We ran r2SCAN ΔSCF on r2SCAN+rVV10 geometries on a surface Zr atom (bonded to 6 O, and to N of the adsorbate; 1.5 Å below the adsorbate-free surface's top heavy atom) beside intact adsorbed NEt3 on surface-hydroxylated m-ZrO2(-111) (4.5 OH_br/nm²) (areal coverage of 0.75 per square nanometer) (remark: its lab check passed, but had no case like this; less sure for a transition metal in a compound) and found that its E_B(Zr 3d5/2) − E_B(substrate Zr 3d5/2) is -0.16 eV, its Zr 3d5/2 core-level shift excluding final-state screening, relative to the same line of the substrate is -0.19 eV and its final-state contribution to the Zr 3d5/2 core-level shift relative to the substrate peak is 0.03 eV. We ran ωB97X-D3(BJ) on the formation of Nb(SiCl3)(CH3)3Cl from Nb(CH3)3Cl2 and SiCl2 via gas-phase insertion and found that its change in entropy from reactants to products at 298 K and 1 bar is -183.0 J/(mol K) and its ΔZPVE from reactants to products is 6.8 kJ mol⁻¹. We ran r2SCAN+rVV10 on a Ga dangling bond with two As and one O back-bond near the Al2O3/cation-terminated In0.5Ga0.5As(001) interface (0.5 Å into the In0.5Ga0.5As from interface 1, the upper cation-terminated (001) face of In0.5Ga0.5As against Al2O3, total charge 0, reaction: Ga• + HF → Ga-F + H) (remark: one path at one site in one model; an end point may not be fully relaxed; not checked against measurements) and found that its E(separated products) − E(separated reactants) is 0.51 eV. When HBr adsorbed on the clean Re(0001) surface (associative (non-dissociative) adsorption at 0.95 nm⁻²) is calculated with rev-vdW-DF2 (remark: the same calculation in r2SCAN+rVV10 missed its lab check; at best metastable, as a reacted form is lower in r2SCAN+rVV10), the E_ad (negative values indicate attraction to the surface) is -0.43 eV.